Computed values

r²SCAN gives an O atom (bonded to 1 In and 3 Zn; 3.54 Å from the defect) at interstitial H (charge +1; as a hydroxyl; nearest metals Zn at 2.5 Å, Zn at 2.5 Å, In at 2.7 Å, Ga at 3.0 Å and Ga at 3.0 Å) in non-crystalline InGaZnO$_{4}$ formed by cooling at 270 kelvin per picosecond (remark: such values missed their lab check; a learned potential made the glass) an electric quadrupole coupling constant C_Q of the O-17 nucleus of 2.01 MHz and an electric field gradient asymmetry parameter of 0.82. r²SCAN gives an O atom (bonded to 3 In; 2.82 Å from the defect) at interstitial H (charge -1; as H on metal; nearest metals In at 1.8 Å, In at 2.0 Å, In at 3.1 Å, In at 3.4 Å and In at 3.4 Å) in amorphous In$_{2}$O$_{3}$ (remark: such values missed their lab check; a learned potential made the glass; usually not the lowest form at this charge; includes a lasting rearrangement of the glass) an electric quadrupole coupling constant C_Q of the O-17 nucleus of 4.47 MHz and an electric field gradient asymmetry parameter of 0.44. PBEsol ΔSCF on r2SCAN+rVV10 geometries gives an N atom (in C2H6N; bonded to 2 C, and to 2 Co of the surface) of the adsorbed product of the step SiMe3* → SiMe2* + Me* (earlier: SiMe3(NMe2) dissociates at its bond to NMe2) on adsorbate-free Co(0001) (at a coverage of 1.19/nm²) (remark: its lab check passed, but had no case like this; the product may have lower forms) a N 1s binding energy (referenced to the Fermi level, calibrated to one measured line) of 398.19 eV. ωB97X-D3(BJ) gives gaseous Rh(SiH3)(CO)3⁺ (doublet, cation of: tricarbonyl(silyl)rhodium) a net Hirshfeld charge on the Rh atom of 0.36 e, a summed Hirshfeld charge of the atoms in the silyl ligand of 0.19 e, a net charge on each carbonyl ligand from Hirshfeld population analysis of 0.15 e, a Hirshfeld spin density on Rh of 0.73, a Hirshfeld spin population of the silyl group of 0.06 and a lowest Hirshfeld spin population among the carbonyl ligands of 0.06. optB88-vdW//rev-vdW-DF2 gives the CCHO* + O* → CCO* + OH* step on the (211) surface of Ir (remark: the same calculation in rev-vdW-DF2 missed its lab check) an activation energy relative to the separately adsorbed reactants of 1.58 eV. DD-PBE0 on HSE06 geometries predicts that a vacancy of Si next to interstitial O in 4H-SiC (P63mc) (4H polytype, charge +1, spin 1/2, on the hexagonal site of Si, about Cs symmetry, nucleus: Si with 4 C at 1.84 to 1.89 Å, 1.84 Å from the atom with the most spin, mean of 3 alike) (remark: a lower, rearranged state exists) has a Voronoi spin population of the atom of 0.012 electrons. rev-vdW-DF2 gives an adlayer of NH3 on Ru(10-11) (0.93 nm² cell) a work function Φ at 4.3 nm⁻² of 2.60 eV, an average net Bader charge on each adsorbate at 4.3 nm^-2 of 0.04 e, a work function Φ at 5.4 nm⁻² of 2.48 eV, an average net Bader charge on each adsorbate at 5.4 nm^-2 of 0.01 e, a work function Φ at 6.5 nm⁻² of 2.42 eV and an average net Bader charge on each adsorbate at 6.5 nm^-2 of -0.02 e. r²SCAN gives Re at the Σ11 (332)[1-10] symmetric tilt grain boundary in bcc Mo (substituting for Mo 2.5 Å from the boundary plane, one solute atom per 0.93 nm²) (remark: this method missed its lab check) a ΔE$_{seg}$ (bulk Mo substitutional reference, negative = exothermic segregation) of -0.13 eV.